Calculated properties

cubic Mg4TeO7 in F-43m, -1.2% isotropic strain within the (001) plane
functional: PBEsol
energy relative to the unstrained cell: 1.136 meV/atom
mean in-plane stress, positive in tension: -1.090 GPa

hexagonal Ru5Pt in P-6m2, +1.5% biaxial strain parallel to (0001), zero out-of-plane strain
functional: PET-OMAD-S (machine-learned potential)
energy relative to the unstrained cell: 12.72 meV/atom
mean in-plane stress, positive in tension: 9.697 GPa

orthorhombic AgCuAl2 in Pmm2, +4.5% [001] uniaxial strain, lateral dimensions fixed
functional: r2SCAN
remark: doubtful
energy relative to the unstrained cell: 12.95 meV/atom

rhombohedral Ni3Se2, -1.5% isotropic strain within the (0001) plane
functional: CHGNet 0.3.0 (machine-learned potential)
energy relative to the unstrained cell: 2.563 meV/atom
mean in-plane stress, positive in tension: -1.744 GPa

monoclinic ordered NbAs0.5P0.5 in Cc, -1.6% isotropic strain within the (001) plane
functional: PBEsol
energy relative to the unstrained cell: 9.359 meV/atom
mean in-plane stress, positive in tension: -5.662 GPa

monoclinic ordered InP0.375As0.625 in Pm, -2% isotropic strain within the (001) plane
functional: PET-OMat-S+D3(BJ) (machine-learned potential)
energy relative to the unstrained cell: 8.331 meV/atom
mean in-plane stress, positive in tension: -2.501 GPa

orthorhombic VNb2TaO8 in Cmm2, -1% isotropic strain within the (001) plane
functional: PET-OMat-S (machine-learned potential)
energy relative to the unstrained cell: 2.302 meV/atom
mean in-plane stress, positive in tension: -3.039 GPa

orthorhombic FeNiB in Ima2, [010] axis strained uniaxially by +2.4%
functional: PET-OMat-S (machine-learned potential)
energy relative to the unstrained cell: 4.347 meV/atom
uniaxial stress, positive in tension: 6.348 GPa

monoclinic Co2Ni5Al7 in P2/m, +2.4% biaxial strain parallel to (010), zero out-of-plane strain
functional: MACE-MPA-0 (machine-learned potential)
energy relative to the unstrained cell: 14.80 meV/atom
mean in-plane stress, positive in tension: 7.768 GPa

tetragonal BaTiO3 in P4mm, +1.5% biaxial strain parallel to (100), zero out-of-plane strain
functional: PBE
energy relative to the unstrained cell: 4.665 meV/atom
mean in-plane stress, positive in tension: 3.565 GPa

hexagonal ZrFe6Ge6 in P6/mmm, -1.2% isotropic strain within the (11-20) plane
functional: MACE-MPA-0 (machine-learned potential)
energy relative to the unstrained cell: 3.705 meV/atom
mean in-plane stress, positive in tension: -3.652 GPa

orthorhombic Co5Cu3 in Fmm2, -1.5% biaxial strain parallel to (010), zero out-of-plane strain
functional: PBEsol
remark: doubtful
energy relative to the unstrained cell: 7.943 meV/atom

Al2NP in P3m1, +1% biaxial strain in the (0001) plane
functional: PBEsol+D3(BJ)
energy relative to the unstrained cell: 1.850 meV/atom
mean in-plane stress, positive in tension: 1.950 GPa

anhydrite (CaSO4) in Cmcm, -4.5% biaxial strain parallel to (010), zero out-of-plane strain
functional: PBEsol
energy relative to the unstrained cell: 32.55 meV/atom
mean in-plane stress, positive in tension: -9.748 GPa

monoclinic Ga3P2N in Cc, [010] axis strained uniaxially by -1.6%
functional: SevenNet-l3i5 (machine-learned potential)
energy relative to the unstrained cell: 1.492 meV/atom
uniaxial stress, positive in tension: -1.720 GPa

tetragonal GeSi5 in I-4m2, -1% isotropic strain within the (110) plane
functional: PBEsol
energy relative to the unstrained cell: 2.138 meV/atom
mean in-plane stress, positive in tension: -1.674 GPa